{"formula": "AlNbPd2", "sg": "P4/mmm", "xc": "r²SCAN+rVV10", "density of states within about 0.2 eV of the Fermi level [states/eV per atom]": 0.565, "mean Fermi velocity [10⁵ m/s]": 4.927, "Drude plasma energy (mean over directions) [eV]": 5.903, "Drude plasma energy (in the basal plane) [eV]": 6.351, "Drude plasma energy (along c) [eV]": 4.885, "resistivity times mean free path, ρλ (mean over directions) [10⁻¹⁶ Ω m²]": 9.223}
{"formula": "BiRuTa", "sg": "F-43m", "xc": "DFT (r2SCAN)", "formation energy [eV per atom]": -0.1}
{"formula": "AsCa2NZn", "sg": "P21/m", "xc": "DD-RSH-CAM", "theoretical smallest direct gap [eV]": 1.827}
{"formula": "ScTl2InCl6", "sg": "R3", "xc": "hybrid DFT (HSE06)", "volume [Å³ per atom]": 33}